DFT results

diffusion of the interstitial C along the coherent interface of C54 TiSi2(001) with O-terminated α-quartz SiO2(0001) (matched at 1:1 surface cells, rotated by 0.1°, SiO2 strained by -2.9% and -3.4%, with a the shortest axis and c the longest) was studied in RPBE (remark: the same calculation in r2SCAN missed its lab check; an idealized interface), where its segregation energy from the same defect in bulk TiSi2 (negative if bound) equals -1.76 eV.